r2SCAN+rVV10 run on Rb2K2CdP2 (R-3m) finished: frequency of the softest of the zone-centre optic and cell-doubling modes from r2SCAN with van der Waals interactions = 26 cm-1
r2SCAN+rVV10 run on AuNaTe (#62), element: Na finished: frequency of the softest of the zone-centre optic and cell-doubling modes from r2SCAN with van der Waals interactions = 21 cm-1